rev-vdW-DF2 predicts that solid Zr2(NMe2)6I2 (molecular crystal, space group P-1, 2 formula units per primitive cell) has a mean Zr-I bond length of 2.938 Å, a mean Zr-N bond length of 2.161 Å, a mean bridged Zr-Zr distance of 3.507 Å, a shortest intermolecular H-H contact of 2.10 Å, a shortest intermolecular C-H contact of 2.88 Å and a shortest intermolecular I-H contact of 3.16 Å.